Computed values

compound; symmetry; case; theory; remark; result; experimental value
CuCl2; -; nanosheet, +2.4% uniaxial strain in its plane, at right angles to a shortest lattice vector, other dimensions held; DFT-PBEsol; -; electron affinity 6.35 eV; -
monoclinic Bi2Ba; C2/m, no. 12; -; r2SCAN+SOC; -; formation energy from the elements -0.73 eV per atom; -
Mg2PbZnSe4; Pm; -; DFT-r2SCAN; -; cell volume per atom 27.2 A^3/atom; -
FeCoAl2; P4/mmm; -; EAM (force field); -; cell volume per atom 13.2 A^3/atom; -
tetragonal Au9MnHf2; P4/mmm, no. 123; -; PET-OMat-S (machine-learned potential); -; "VRH shear modulus G 14.37 GPa; Young's modulus (Voigt–Reuss–Hill average) 41.57 GPa; elastic stiffness c11 148.5 GPa; elastic stiffness c12 121.1 GPa; elastic stiffness c13 120.4 GPa; elastic stiffness c33 153.6 GPa"; -
rhombohedral Al5In2P4As3; R3m, no. 160; -; PET-MAD-S 1.6 (machine-learned potential); -; "elastic stiffness c44 33.29 GPa; Poisson's ratio νH in the Hill approximation 0.272; Vickers hardness HV from an empirical formula 5.680 GPa; polycrystalline P-wave velocity 5.715 km/s; transverse wave speed cT in a polycrystalline solid 3.196 km/s; Debye temperature derived from elastic moduli 372.6 K"; -
rhombohedral NaBrF6; R-3m, no. 166; -; DFT-PBEsol; -; hole conductivity effective mass (directional harmonic mean) 1.635 mₑ; -
rhombohedral Zn3Be2S5; R3m, no. 160; on the lattice of Be2Zn3Se5; mTASK; -; hole conductivity effective mass (directional harmonic mean) 0.610 mₑ; -
L21 Co2MnSi; -; -1.2% biaxial strain in the (001) plane; DFT-HSE06; -; computed E_gap 0.00 eV; unstrained Co2MnSi (full-Heusler, Fm-3m): band gap 0 eV (metallic, no gap)
trigonal Hg5MgSe2Te4; P3m1, no. 156; -; PET-OMat-S (machine-learned potential); -; "VRH shear modulus G 12.96 GPa; Young's modulus (Voigt–Reuss–Hill average) 34.60 GPa; elastic stiffness c11 53.75 GPa; elastic stiffness c12 29.31 GPa; elastic stiffness c13 21.92 GPa; elastic stiffness c33 61.20 GPa"; -
C10H10I2N2Pd; C2/m; -; r2SCAN+rVV10; -; "cell length a 7.579 Å; b 15.22 Å; cell parameter along the c axis 5.521 Å; crystal density 2.710 g/cm3; ⟨dNN⟩ 1.267 Å; β angle of the conventional unit cell 93.82 deg"; -
AgCu2Al; Pm; +2.4% uniaxial strain along [010], other dimensions held; PET-OMAD-S (machine-learned potential); -; "strain energy 3.996 meV atom⁻¹; σ_uniaxial (tensile > 0) 3.708 GPa"; -
monoclinic CaSrAs4; C2/m, no. 12; -; DFT-HSE06; -; frequency of the lowest Γ-point optical mode (negative values denote imaginary frequencies) 52.09 cm-1; -
tetragonal InTlNi4Hf4Sb2; I-4, no. 82; on the lattice of Hf4Pt4TlInSb2; MN12-SX; -; computed E_gap 0.42 eV; -
hexagonal TlBr2I; P63/mmc, no. 194; -; DFT-r2SCAN; -; elastic stiffness c44 -0.99 GPa; -
PdCu4Ni2; P-1; -; SCAN+rVV10; doubtful: it includes the strain energy of another functional's geometry; formation energy from the elements 0.02 eV per atom; -